DFT results

Formula, Space group, Method, Remark, Electron effective mass [m_0]
scandium orthoaluminate (ScAlO₃), "R32, No. 155", r²SCAN, -, 1.99
Cd₅MgS₄Te₂, "P1, No. 1", LDA, -, 0.09
NaICl2, P63/mmc, GAM, -, 0.61
Ac₄N₂SeO₂, "C2/m, No. 12", r²SCAN, -, 0.48
Cd₂BaF₆, "Immm, No. 71", r²SCAN, -, 0.48
Sr₂Si₂As₃P, "C2, No. 5", HSE06, doubtful, 0.38
Sr₂NaO₆I, "R3̄, No. 148", PBEsol, -, 0.58
Ca2In4S7O, R3m, PBEsol, -, 0.26
titanium orthosilicate (TiSiO₄), "Cmmm, No. 65", BLYP, -, 0.84
GaTlMg₂Li₂O₆, "C2, No. 5", optB86b-vdW, -, 0.31
Mg₂LiNTe, "P4/mmm, No. 123", HLE16, -, 0.17
Ba2AuInO4, P4/mmm, LAK, -, 0.78
LiH2I, P21/m, r2SCAN+D4, -, 0.58
AgRbTe, "P4/nmm, No. 129", PBEsol, -, 0.13
AlGa₅N₆, "C222, No. 21", PBEsol, -, 0.19
Al₄PAsSb₂, "Pmm2, No. 25", PBEsol+D4+SOC, doubtful, 0.33
ZnScInO₄, "R3m, No. 160", r²SCAN, -, 0.28
K3PS3, R3m, TPSS, doubtful, 1.12
AgBa₄LiC₂O₁₀, "I4̄2m, No. 121", r²SCAN, -, 1.72
ordered InP₀.₅As₀.₅, "C2/m, No. 12", TM, doubtful, 0.18
AlInSc₂N₄, "C2/m, No. 12", LDA, doubtful, 0.60
Ge3CO8, C2, PBEsol, -, 0.66
Sr₃Sb₂O₈, "R3̄m, No. 166", HSE06, -, 0.40
NaTl2AlF6, Fm-3m, BLYP, -, 0.51
ordered PbS₀.₈Se₀.₂, "C2/m, No. 12", r²SCAN, doubtful, 0.17
Na2PtI4Br2, P-1, rVV10, doubtful, 1.49
KSrRhH6, F-43m, PBEsol, -, 0.59
Pt₂HfS₂Se₄, "Cm, No. 8", BEEF-vdW, doubtful: it relaxed to a cell whose proportions differ from the given one's by over 8%, 0.53
PbAg₂I₄, "C2/m, No. 12", PBEsol, -, 0.33
NaGeAs, P63mc, r²SCAN, -, 0.25
Be2Sn2P3As, C2, LDA, -, 0.32
Zn₂MgSe₃, "P3̄m1, No. 164", r²SCAN, doubtful: the gap is so narrow that the bands may be inverted, 0.20